Calculated properties

## Cd<sub>2</sub>Hg<sub>3</sub>Se<sub>2</sub>Te<sub>3</sub> in Cm, neutral v<sub>Hg</sub> (site 3 of 3), 30-atom cell, from the pure elements
r²SCAN results
remark: doubtful: it includes the strain energy of another functional's geometry
energy of formation: 2.16 eV

## Ti<sub>2</sub>CN in Pmmn
r²SCAN results
unit cell dimension a: 3.023 Å
lattice parameter b: 4.274 Å
unit cell dimension c: 6.064 Å

## MoReSe<sub>4</sub> (molybdenum rhenium selenide) in Cm, two-dimensional (2D) nanosheet, 3 layers
r²SCAN results
workfunction: 4.36 eV

## ordered Sn<sub>0.5</sub>Si<sub>0.5</sub> in Pmma, (100) slab, 4.2 Å film, hydrogen-capped
PBE+D3(BJ) results
calculated E<sub>g</sub> (direct): 1.912 eV

## K<sub>2</sub>TiWO<sub>6</sub> (potassium titanium tungsten oxide) in Amm2, Cl<sub>O</sub> (next to 1 W), 1 in 18
revPBE results
density of states within about 0.4 eV of the Fermi energy: 0.036 states/eV per atom

## cubic BaPtAs, (001) slab, 10.1 Å film
GGA-PBEsol results
nearest-neighbor distance averaged over all atoms: 2.677 Å
slab thickness between the outermost nuclei: 9.227 Å
closest atom–atom distance: 2.381 Å

## B2 CuZn
r²SCAN results
remark: doubtful: it includes the strain energy of another functional's geometry
formation energy per atom: -0.09 eV/atom
experiment: formation enthalpy = -23.45 kJ/mol, or -0.1215 eV/atom (β′, 298 K)

## Sr-In-Ga-Pb compound Sr<sub>2</sub>In<sub>2</sub>GaPb in P3m1
GGA-PBE results
unit cell dimension a: 4.820 Å

## ScCdInO4 in R3m, (11-20) surface, 3.4 Å film
PBE0+D3(BJ)-ATM results
valence band maximum below the vacuum level: 7.33 eV

## Na3AlP2 in C2/c, neutral Al vacancy, 24-atom cell
GGA-PBE results
total magnetic moment per cell: 3 μ_B
maximum local spin moment: 0.531 μ_B

## Ag (elemental silver) in Fm-3m, (111) slab, 12.0 Å film
GGA-PBE results
nearest-neighbor distance averaged over all atoms: 2.915 Å
slab thickness between the outermost nuclei: 9.494 Å
closest atom–atom distance: 2.912 Å

## Na<sub>2</sub>ZnSiO<sub>4</sub> (sodium zinc orthosilicate) in Pc
r²SCAN results
calculated band gap E<sub>g</sub>: 3.89 eV